Calculated properties

Task: estimate the PET-MAD-S 1.6 (machine-learned potential) result for Sn<sub>5</sub>SSe<sub>4</sub> (001) (space group I4/mmm, #139) (14.8 Å thick film).
Answer: specific surface energy 0.24 J/m^2

Q: What does HSE06 give for neutral interstitial O in VLiO<sub>2</sub> (space group I4<sub>1</sub>/amd, #141) (32 atoms per supercell, pure elements as reference) (remark: doubtful: it includes the strain energy of another functional's geometry)?
A: The energy of formation is 2.64 eV.

Task: estimate the r2SCAN result for the (010) surface of CaRhZn (space group Pnma) (4.4 Å film).
Answer: specific surface energy 0.91 J/m^2

Task: estimate the LDA result for HgSnS<sub>2</sub> (100) (space group P-1, #2) (11.2 Å thick film).
Answer: average DOS within approximately ±0.2 eV of the Fermi level 0.356 states/eV per atom

Task: estimate the HSEsol result for AlHf<sub>2</sub>C MAX phase (11-20) (space group P6<sub>3</sub>/mmc, #194) (8.1 Å thick film).
Answer: average DOS within approximately ±0.2 eV of the Fermi level 0.509 states/eV per atom

Task: estimate the SevenNet-l3i5 (machine-learned potential) result for AlTi<sub>2</sub>HfN (space group Cmcm, #63).
Answer: ΔE<sub>f</sub> -1.01 eV atom⁻¹

Task: estimate the HSE06 result for the (110) surface of NbRh (space group Pmma) (5.1 Å film).
Answer: average DOS within approximately ±0.2 eV of the Fermi level 0.476 states/eV per atom

Task: estimate the rVV10 result for a two-dimensional structure of GaInSe<sub>2</sub> (space group Pmma, #51) (layer number N = 1).
Answer: electron affinity (EA) 4.61 eV

Task: estimate the PBEsol result for a neutral Cu vacancy in Ni3Cu (space group Imm2) (36-atom cell).
Answer: mean radial displacement of the defect's first coordination shell (positive outward) -0.037 Å and displacement d<sub>max</sub> of the most displaced host atom 0.054 Å

Q: What does r2SCAN give for Be at the Pd position (site 1 of 3) in PdSe (space group P4<sub>2</sub>/m, #84) (substituted fraction x = 1/16)?
A: The cell parameter a is 6.761 Å, the unit-cell parameter c is 6.968 Å, the average distance from the dopant site to its 4 nearest neighbors is 2.331 Å and the relative change in volume per atom is -0.726 %.

Q: What does HSEsol give for Ti at the Cr position in PdPtRhCr (space group P4mm, #99) (substituted fraction x = 1/8)?
A: The average DOS within approximately ±0.4 eV of the Fermi level is 0.511 states/eV per atom, the spin polarization near E<sub>F</sub> is 0.81 %, the total spin moment per cell is 2.302 Bohr magnetons and the maximum local spin moment is 3.012 Bohr magnetons.

Task: estimate the PBEsol result for InScFr<sub>2</sub>Cl<sub>6</sub> (110) (space group Fm-3m, #225) (15.4 Å thick film).
Answer: electron affinity (EA) 3.17 eV

Task: estimate the HSE06 result for a (110) film of Ca3SnSe4 (about 12 Å thick ({100} on the underlying cubic axes), with Mg for the outermost Ca).
Answer: computed E<sub>gap</sub> 1.45 eV

Q: What does PBEsol give for InAl<sub>2</sub>Si<sub>3</sub>C<sub>3</sub>N<sub>3</sub> (space group P31m, #157)?
A: The arithmetic mean of the Voigt and Reuss shear moduli is 128.3 GPa, the Hill-averaged Young's modulus is 316.3 GPa, the highest phonon frequency at q = 0 for the cell used in the calculation is 791.6 1/cm, the mixing energy relative to AlSiCN and InSiCN in the P3m1 structure is -14.22 meV per atom, the ν<sub>H</sub> is 0.233 and the hardness (Vickers, empirical estimate) is 19.37 GPa.

Q: What does HSE06 give for Pd at the Li position in AgBa<sub>2</sub>LiP<sub>2</sub> (space group P-6m2, #187) (substituted fraction x = 1/4)?
A: The substitution energy E<sub>sub</sub> is 0.48 eV.

Task: estimate the r2SCAN result for InNiMg (100) (space group Pnma, #62) (17.0 Å thick film).
Answer: WF 4.04 eV

Task: estimate the r²SCAN+rVV10 result for Fe at the Sn position in SnS<sub>2</sub> (space group Fd-3m, #227) (6.25% Fe-doped) (remark: doubtful: the run may have ended in a false, metastable or unconverged electronic or spin state).
Answer: computed width of the largest electronic gap close to E<sub>F</sub> 0.707 eV and computed gap between the highest occupied and lowest unoccupied levels 0.000 eV
In experiments on SnS2 (P-3m1), the band gap is 2.1 eV (n-type).

Q: What does r²SCAN+rVV10 give for the (010) surface of Fe2PtNi4 (space group Cm) (3.9 Å film)?
A: The average DOS within approximately ±0.2 eV of the Fermi level is 0.647 states/eV per atom, the spin polarization near E<sub>F</sub> is -55.01 % and the maximum local spin moment is 3.291 Bohr magnetons.

Task: estimate the rSCAN result for a neutral Mo vacancy in V2Mo2Al3 (space group R-3m) (28-atom cell, from the pure elements) (remark: doubtful: it includes the strain energy of another functional's geometry).
Answer: energy of formation 1.98 eV

Q: What does r2SCAN give for neutral interstitial Y in Cu<sub>2</sub>Y<sub>2</sub>Mg (space group P4/mbm, #127) (30 atoms per supercell, pure elements as reference) (remark: doubtful)?
A: The energy of formation is 1.93 eV.

Q: What does PBEsol give for a neutral missing P atom in InPt<sub>4</sub>P (space group P4/mmm, #123) (24 atoms per supercell, pure elements as reference)?
A: The energy of formation is 3.21 eV.

Task: estimate the r2SCAN result for the (11-20) surface of SrZn2P2 (space group P-3m1) (6.1 Å film).
Answer: specific surface energy 0.78 J/m^2

Q: What does HSE06 give for Se at the Hg position in stannite HgCu<sub>2</sub>GeS<sub>4</sub> (substituted fraction x = 1/4)?
A: The computed width of the largest electronic gap close to E<sub>F</sub> is 1.242 eV and the computed gap between the highest occupied and lowest unoccupied levels is 1.242 eV.
In the lab, undoped HgCu2GeS4 (high-temperature orthorhombic, Pmn21) shows a band gap of 1.6 eV.

Task: estimate the r2SCAN result for Pt at the Ni position in NiP<sub>2</sub> (space group Pnnm, #58) (substituted fraction x = 1/8).
Answer: substitution energy E<sub>sub</sub> -0.69 eV